Computed values

formula	space group	method	result
rhombohedral IrFe3	R-3m, no. 166	r²SCAN	per-atom electron population of the occupied Fe(3d) states 6.7; centre of gravity of the occupied Fe 3d states with respect to the Fermi energy -2.86 eV; per-atom electron population of the occupied Ir(5d) states 8.1; centre of gravity of the occupied Ir 5d states with respect to the Fermi energy -3.59 eV
tetragonal AlGaCu	P4/nmm, no. 129	r²SCAN	per-atom electron population of the occupied Al(3p) states 2.2; centre of gravity of the occupied Al 3p states with respect to the Fermi energy -3.73 eV
MgRhPdSb	F-43m	r²SCAN	per-atom electron population of the occupied Sb(5p) states 3.6; centre of gravity of the occupied Sb 5p states with respect to the Fermi energy -4.69 eV
CsPbBr3	P4/mbm	r²SCAN+rVV10	per-atom electron population of the occupied Cs(5p) states 6.0; DOS-weighted average of E − E_VBM over occupied Cs 5p states -7.92 eV; per-atom electron population of the occupied Pb(6s) states 2.0; DOS-weighted average of E − E_VBM over occupied Pb 6s states -7.10 eV; per-atom electron population of the occupied Pb(6p) states 1.4; per-atom electron population of the occupied Br(4p) states 5.5
tetragonal Au2YSi2	I4/mmm, no. 139	r²SCAN	per-atom electron population of the occupied Y(4d) states 2.2; centre of gravity of the occupied Y 4d states with respect to the Fermi energy -3.03 eV; per-atom electron population of the occupied Au(5d) states 9.6; centre of gravity of the occupied Au 5d states with respect to the Fermi energy -5.91 eV; per-atom electron population of the occupied Si(3p) states 3.2; centre of gravity of the occupied Si 3p states with respect to the Fermi energy -4.40 eV
tetragonal Sn3Ba4O10	I4/mmm, no. 139	r²SCAN	per-atom electron population of the occupied Ba(5p) states 5.9; DOS-weighted average of E − E_VBM over occupied Ba 5p states -10.35 eV; per-atom electron population of the occupied Sn(5s) states 0.6; DOS-weighted average of E − E_VBM over occupied Sn 5s states -6.45 eV; per-atom electron population of the occupied Sn(5p) states 0.9; DOS-weighted average of E − E_VBM over occupied Sn 5p states -3.70 eV
orthorhombic YAsSe	Pnma, no. 62	r²SCAN	per-atom electron population of the occupied Y(4d) states 1.9; per-atom electron population of the occupied As(4s) states 1.7; centre of gravity of the occupied As 4s states with respect to the Fermi energy -10.81 eV; per-atom electron population of the occupied As(4p) states 3.4; per-atom electron population of the occupied Se(4p) states 4.7; centre of gravity of the occupied Se 4p states with respect to the Fermi energy -2.75 eV
hexagonal AuTi6Sb2	P-62m, no. 189	r²SCAN	per-atom electron population of the occupied Sb(5p) states 3.8; centre of gravity of the occupied Sb 5p states with respect to the Fermi energy -3.85 eV
orthorhombic AuLaSrTe2Se	Cmcm, no. 63	r²SCAN+rVV10	per-atom electron population of the occupied La(5d) states 2.0; per-atom electron population of the occupied La(4f) states 0.2; DOS-weighted average of E − E_VBM over occupied La 4f states -1.37 eV; per-atom electron population of the occupied Au(5d) states 9.7; DOS-weighted average of E − E_VBM over occupied Au 5d states -3.91 eV; per-atom electron population of the occupied Te(5s) states 1.8
tetragonal GaIrCoNb	I-4m2, no. 119	r²SCAN	per-atom electron population of the occupied Ga(4s) states 1.1; centre of gravity of the occupied Ga 4s states with respect to the Fermi energy -8.16 eV; per-atom electron population of the occupied Ga(4p) states 2.4; centre of gravity of the occupied Ga 4p states with respect to the Fermi energy -4.27 eV
tetragonal RhRu2YB	P4/mmm, no. 123	r²SCAN	per-atom electron population of the occupied B(2p) states 2.4; centre of gravity of the occupied B 2p states with respect to the Fermi energy -3.95 eV
rhombohedral Al3Au6Eu2	R-3c, no. 167	r²SCAN	per-atom electron population of the occupied Eu(5d) states 1.7; centre of gravity of the occupied Eu 5d states with respect to the Fermi energy -3.31 eV; per-atom electron population of the occupied Eu(4f) states 6.8; centre of gravity of the occupied Eu 4f states with respect to the Fermi energy -0.29 eV; per-atom electron population of the occupied Au(5d) states 9.6; centre of gravity of the occupied Au 5d states with respect to the Fermi energy -5.01 eV
orthorhombic Pt2LaSrGe4	Amm2, no. 38	r²SCAN	per-atom electron population of the occupied La(5d) states 2.1; centre of gravity of the occupied La 5d states with respect to the Fermi energy -2.63 eV; per-atom electron population of the occupied La(4f) states 0.2; centre of gravity of the occupied La 4f states with respect to the Fermi energy -1.87 eV; per-atom electron population of the occupied Pt(5d) states 9.0; centre of gravity of the occupied Pt 5d states with respect to the Fermi energy -4.05 eV
tetragonal AmCmV2O8	I-4m2, no. 119	r²SCAN	Cm 5f orbital occupancy per atom 7.1; occupied Cm 5f band center relative to the VBM -1.74 eV; per-atom electron population of the occupied V(3d) states 2.9; DOS-weighted average of E − E_VBM over occupied V 3d states -4.93 eV; per-atom electron population of the occupied O(2p) states 4.7; DOS-weighted average of E − E_VBM over occupied O 2p states -3.94 eV
tetragonal Pt5FeAs	P4/mmm, no. 123	r²SCAN	per-atom electron population of the occupied As(4p) states 3.5; centre of gravity of the occupied As 4p states with respect to the Fermi energy -5.79 eV
hexagonal Bi2PtMg6	P-62m, no. 189	r²SCAN	per-atom electron population of the occupied Pt(5d) states 9.5; centre of gravity of the occupied Pt 5d states with respect to the Fermi energy -3.32 eV; per-atom electron population of the occupied Bi(6s) states 1.9; centre of gravity of the occupied Bi 6s states with respect to the Fermi energy -11.07 eV; per-atom electron population of the occupied Bi(6p) states 4.7; centre of gravity of the occupied Bi 6p states with respect to the Fermi energy -2.57 eV